DFT results

Mo substitutional at the Te site of freestanding single-layer 2H-MoTe2 by r2SCAN+rVV10+SOC (remark: such values missed their lab check) => transition level above valence band (+2/+1) -0.61 eV, transition level below conduction band (+2/+1) 1.65 eV, transition level relative to the vacuum level (+2/+1) -5.56 eV, transition level above valence band (+1/0) 0.04 eV, transition level below conduction band (+1/0) 1.00 eV, transition level relative to the vacuum level (+1/0) -4.91 eV